β-Si3N4(0001) with surface group densities of 6.0 nm⁻² (OH) and 6.0 nm⁻² (NH), reaction O-H* + Ru(acac)2(CO)2 → O-Ru(acac)(CO)2* + Hacac (Ru(acac)2(CO)2 = bis(acetylacetonato)dicarbonylruthenium), 1.50 nm² slab cell, gas phase at 10 Pa by transition-state theory on ωB97M-V//r²SCAN+rVV10 (remark: r2SCAN+rVV10 missed its lab check on sticking probabilities; the saddle may be that of another motion; the slab has a lower form) -> kB T² d ln k/dT for the reaction from the adsorbed state at 250 °C 1.11 eV, log10 of the rate constant from the adsorbed state in s⁻¹ at 250 °C 2.5, log10 of the backward rate constant (s⁻¹) at 250 °C 9.5, log10 of the reaction probability per surface collision at 250 °C -9.1
bare copper(111), reaction [C4H10N]* + HfCp(NMe2)3 → NMe2* + [C4H10N]Hf(C5H5)(NMe2)2 (HfCp(NMe2)3 = (cyclopentadienyl)tris(dimethylamido)hafnium) at a full inhibitor layer of butylamine (bound by BuNH2 → C4H10N* + ½ H2; 6.1 per nm²), 1.48 nm² slab cell, gas phase at 10 Pa by transition-state theory on rev-vdW-DF2//r²SCAN+rVV10 (remark: not checked against measurements; a surface atom is drawn up, over an unknown barrier; an inhibitor lifts off the surface, over an unknown barrier; from a constrained structure, not a true saddle; with estimated vibrations) -> kB T² d ln k/dT for the reaction from the adsorbed state at 250 °C 2.71 eV, log10 of the rate constant from the adsorbed state in s⁻¹ at 250 °C -13.3, log10 of the reaction probability per surface collision at 250 °C -29.5
a-SiO2 (4.1 Si-CH3/nm²), reaction HfCp(NMe2)3 → Hf(C5H5)(NMe2)2* + NMe2* (opening one of the surface's Si-O bonds; HfCp(NMe2)3 = (cyclopentadienyl)tris(dimethylamido)hafnium), 1.45 nm² slab cell, gas phase at 10 Pa by transition-state theory on r²SCAN+rVV10 (remark: this method missed its lab check on sticking probabilities; an unconfirmed saddle; may include the release of crowding strain; one patch of a glass that a learned potential made; the slab may have a lower form; with estimated vibrations) -> kB T² d ln k/dT for the reaction from the adsorbed state at 250 °C 1.16 eV, lg(A/s⁻¹) for the forward reaction of the adsorbed reactant, T = 250 °C 12.0, log10 of the rate constant from the adsorbed state in s⁻¹ at 250 °C 0.9, log10 of the backward rate constant (s⁻¹) at 250 °C 5.8, base-10 logarithm of the per-site forward rate in s⁻¹ at 250 °C, assuming no reverse reaction -7.5
bare ruthenium(0001), reaction HfCp(NMe2)3 → C11H22HfN3* + H* (by C-H scission; HfCp(NMe2)3 = (cyclopentadienyl)tris(dimethylamido)hafnium) at a full inhibitor layer of ethanethiol (bound by EtSH → C2H5S* + ½ H2; 6.3 per nm²), 1.57 nm² slab cell, gas phase at 10 Pa by transition-state theory on rev-vdW-DF2//r²SCAN+rVV10 (remark: not checked against measurements; an unconfirmed saddle; with estimated vibrations) -> kB T² d ln k/dT for the reaction from the adsorbed state at 250 °C 2.67 eV, log10 of the rate constant from the adsorbed state in s⁻¹ at 250 °C -17.4, log10 of the reaction probability per surface collision at 250 °C -32.4
bare tungsten(110), reaction Ru(EtCp)2 → C14H17Ru* + H* (by C-H scission; Ru(EtCp)2 = bis(ethylcyclopentadienyl)ruthenium) at a full inhibitor layer of acetic acid (bound by AcOH → C2H3O2* + ½ H2; 7.4 per nm²), 1.48 nm² slab cell, gas phase at 10 Pa by transition-state theory on optB88-vdW//r²SCAN+rVV10 (remark: not checked against measurements; from a constrained structure, not a true saddle; the inhibitors move aside, over an unknown barrier; with estimated vibrations) -> kB T² d ln k/dT for the reaction from the adsorbed state at 250 °C 3.54 eV, log10 of the rate constant from the adsorbed state in s⁻¹ at 250 °C -21.5, log10 of the reaction probability per surface collision at 250 °C -33.7
amorphous Al2O3 film surface with an areal OH density of 7.2/nm², reaction O-H* + WCl5 → O-WCl4* + HCl at a full inhibitor layer of acetic acid (bound by AcOH + OH* → C2H3O2* + H2O; 5.4 per nm²), 1.11 nm² slab cell, gas phase at 10 Pa by transition-state theory on rev-vdW-DF2//r²SCAN+rVV10 (remark: not checked against measurements; a surface atom is drawn up, over an unknown barrier; an unconfirmed saddle; one patch of a glass that a learned potential made; other bonds change too; the reference layer relaxed to a lower form; the slab has a lower form; with estimated vibrations) -> kB T² d ln k/dT for the reaction from the adsorbed state at 400 °C 2.77 eV, log10 of the rate constant from the adsorbed state in s⁻¹ at 400 °C -6.9, log10 of the reaction probability per surface collision at 400 °C -18.0
bare Mo(110), reaction HfCl4 → HfCl3* + Cl* at a full inhibitor layer of aniline (bound by aniline → C6H6N* + ½ H2; 2.6 per nm²), less one molecule per cell,, 1.54 nm² cell, gas at 10 Pa by transition-state theory on optB88-vdW//r²SCAN+rVV10 (remark: not checked against measurements; with estimated vibrations) -> kB T² d ln k/dT for the reaction from the adsorbed state at 250 °C 0.30 eV, log10 of the rate constant from the adsorbed state in s⁻¹ at 250 °C 10.2, log10 of the backward rate constant (s⁻¹) at 250 °C 11.2, base-10 logarithm of the per-site forward rate in s⁻¹ at 250 °C, assuming no reverse reaction 4.1
pristine TiN(100), reaction [C4H9S]* + SiH2I2 → I* + [C4H9S]SiH2I at a full inhibitor layer of butanethiol (bound by BuSH → C4H9S* + ½ H2; 5.6 per nm²), 1.78 nm² slab cell, gas phase at 10 Pa by transition-state theory on r²SCAN+rVV10 (remark: not checked against measurements; a higher saddle may lie on the way; an unconfirmed saddle; other bonds change too; the reference layer relaxed to a lower form; with estimated vibrations) -> kB T² d ln k/dT for the reaction from the adsorbed state at 400 °C 1.83 eV, lg(A/s⁻¹) for the forward reaction of the adsorbed reactant, T = 400 °C 13.4, log10 of the rate constant from the adsorbed state in s⁻¹ at 400 °C -0.3, log10 of the backward rate constant (s⁻¹) at 400 °C 2.2, log10 of the reaction probability per surface collision at 400 °C -16.1
amorphous HfO2 with 6.7 OH per nm², reaction Hf(NMe2)4 → HfC8H24N4(H)* (in which the surface's O-H bond parts, with what it took from the surface in brackets; Hf(NMe2)4 = tetrakis(dimethylamido)hafnium) at a full inhibitor layer of pyrrole (bound by pyrrole + OH* → C4H4N* + H2O; 3.3 per nm²), 1.19 nm² cell, gas at 10 Pa by transition-state theory on rev-vdW-DF2//r²SCAN+rVV10 (remark: not checked against measurements; from a constrained structure, not a true saddle; one patch of a glass that a learned potential made; the top may be a constrained point on the way into the layer; with estimated vibrations) -> kB T² d ln k/dT for the reaction from the adsorbed state at 250 °C 0.48 eV, log10 of the rate constant from the adsorbed state in s⁻¹ at 250 °C 3.1, log10 of the backward rate constant (s⁻¹) at 250 °C 3.0, base-10 logarithm of the per-site forward rate in s⁻¹ at 250 °C, assuming no reverse reaction -5.0
hydroxylated (-111) surface of monoclinic ZrO2, with 4.5 bridging OH groups per nm², reaction O-H* + Zr(NMe2)4 → O-Zr(NMe2)3* + HNMe2 (Zr(NMe2)4 = tetrakis(dimethylamido)zirconium) at a full inhibitor layer of acetic acid (bound by AcOH + OH* → C2H3O2* + H2O; 4.5 per nm²), less one molecule per cell,, 1.33 nm² slab cell, gas phase at 10 Pa by transition-state theory on ωB97M-V//r²SCAN+rVV10 (remark: not checked against measurements; an unconfirmed saddle; with estimated vibrations) -> kB T² d ln k/dT for the reaction from the adsorbed state at 250 °C 0.07 eV, log10 of the rate constant from the adsorbed state in s⁻¹ at 250 °C 12.4, log10 of the backward rate constant (s⁻¹) at 250 °C 8.8, log10 of the reaction probability per surface collision at 250 °C 0.0